revPBE run on ordered Sn₀.₅Ge₀.₅O₂ [I4₁/a, tetragonal] finished: conduction-band effective mass = 0.11 mₑ
r2SCAN+D3(BJ) run on ordered WS₁.₂₅Se₀.₇₅ [Pm, monoclinic], under biaxial strain of +3% in the (001) plane, other dimensions fixed finished: conduction-band effective mass = 0.42 mₑ
GGA-PBEsol run on cryolite-type Na₃LuF₆ [P2₁/c, monoclinic] finished: conduction-band effective mass = 0.55 mₑ
DFT-LDA run on Ga5AlAs6 [P31m] finished: conduction-band effective mass = 0.05 mₑ
rev-vdW-DF2 run on ordered In₀.₂₅Ga₀.₇₅S [P3m1, trigonal] finished: conduction-band effective mass = 0.16 mₑ
GGA-PBEsol run on Mg₂LaTaO₆ [R3̄, rhombohedral], (0001)-plane biaxial strain: -1% finished: conduction-band effective mass = 1.41 mₑ
r²SCAN run on SnSi₅C₆ [C2, monoclinic], P = 5 GPa finished: conduction-band effective mass = 0.29 mₑ
LAK run on CaPbHf₂O₆ [Pmm2, orthorhombic] finished: conduction-band effective mass = 0.86 mₑ
MS2 run on PbSnO₃ [P4mm, tetragonal] finished: conduction-band effective mass = 0.27 mₑ
GGA-PBEsol run on CaCo₂O₄ [Fd3̄m, cubic] finished: conduction-band effective mass = 1.42 mₑ
AM05 run on rock salt NaI, (111)-plane biaxial strain: -1% finished: conduction-band effective mass = 0.27 mₑ
r2SCAN+D3(BJ) run on ordered In₀.₆₂₅Ga₀.₃₇₅Te [P3m1, trigonal] (remark: doubtful) finished: conduction-band effective mass = 0.11 mₑ
optB88-vdW run on ScGa₃Al₂N₆ [Cm, monoclinic] finished: conduction-band effective mass = 0.24 mₑ
GGA-PBEsol run on ordered Mg₀.₃₇₅Zn₀.₆₂₅O [P3m1, trigonal], (112̄0)-plane biaxial strain: +1% finished: conduction-band effective mass = 0.24 mₑ
DFT-LDA run on Ba₂ScGaO₄F₂ [I4/mmm, tetragonal], (110)-plane biaxial strain: -1% finished: conduction-band effective mass = 0.49 mₑ
GGA-PBE run on ZrGeSiO₆ [P2, monoclinic] finished: conduction-band effective mass = 0.79 mₑ
GGA-PBEsol run on Pb₃Zn₂S₃Se₂ [Cm, monoclinic] finished: conduction-band effective mass = 0.41 mₑ
GGA-PBE run on YBiCr₂O₆ [R3, rhombohedral] (remark: doubtful) finished: conduction-band effective mass = 1.69 mₑ
r²SCAN run on La₂Y₂Lu₂O₉ [P3m1, trigonal], uniaxial strain ε = -1.2% along [0001] (remark: doubtful) finished: conduction-band effective mass = 1.99 mₑ
GGA-PBEsol run on NiO [R3̄m, rhombohedral] finished: conduction-band effective mass = 0.90 mₑ
GGA-PBE run on YScAlInN₄ [Cm, monoclinic] finished: conduction-band effective mass = 0.43 mₑ
PBEsol+U run on TiSiO₄ [P2, monoclinic], (100)-plane biaxial strain: +3% (remark: doubtful) finished: conduction-band effective mass = 7.37 mₑ
GGA-PBEsol run on NaCuS [P4/nmm], +3% biaxial strain in the (001) plane (remark: doubtful: the gap is so narrow that the bands may be inverted) finished: conduction-band effective mass = 0.09 mₑ
GGA-PBE run on ordered BaZr₀.₅Ti₀.₅O₃ [Fm3̄m, cubic], P = 2.5 GPa finished: conduction-band effective mass = 0.63 mₑ